Calculated properties

When SnCdHgSe4 (I-4) is calculated with r²SCAN+rVV10, the electrons per atom (filled shells, Sn 5p) is 2.1, the electrons per atom (filled shells, Se 4p) is 4.7 and the band centre from the valence band top (filled shells, Se 4p) is -2.16 eV.

When Pd2Y5Te2 (Cmce) is calculated with r²SCAN+rVV10, the field gradient Vzz (Pd) is 6.56 ×10²¹ V/m², the field gradient's asymmetry (Pd) is 0.82, the quadrupole coupling size (Pd) is 105 MHz, the highest NQR line (Pd) is 28.5 MHz, the field gradient Vzz (Te) is 4.44 ×10²¹ V/m² and the field gradient's asymmetry (Te) is 0.94.